## GaRh$_7$ (No. 225), +2.4% uniaxial strain along [001]
DFT (PBEsol) results
remark: without LO-TO splitting
maximum zone-center phonon frequency (no LO-TO splitting): 266 1/cm

## InZnAgCu (No. 216)
PBEsol+SOC results
density of states N(E) averaged over approximately E$_F$ ± 0.2 eV: 0.191 states/eV per atom

## Ag$_4$ScY (No. 12)
SG4 results
density of states N(E) averaged over approximately E$_F$ ± 0.2 eV: 0.406 states/eV per atom

## PtNa$_2$S$_2$ (No. 71)
r2SCAN meta-GGA results
cell volume per atom: 19.9 A^3/atom

## Zn$_7$MgS$_2$O$_6$ (No. 156)
DFT-LDA results
mixing enthalpy with respect to P3m1 MgZn$_7$O$_8$ and P3m1 MgZn$_7$S$_8$: 44.97 meV/atom

## CrMn$_2$Mo$_3$V$_6$ (No. 65)
AM05 results
remark: doubtful: it includes the strain energy of another functional's geometry
enthalpy of formation: -0.14 eV atom⁻¹

## Ca2PtO4 (Cmmm)
RPA@r²SCAN results
enthalpy of formation: -2.18 eV atom⁻¹

## CaLuRh2 (P4/mmm)
OFR2 results
remark: doubtful
density of states N(E) averaged over approximately E$_F$ ± 0.2 eV: 0.389 states/eV per atom
average v$_F$: 6.463 10⁵ m/s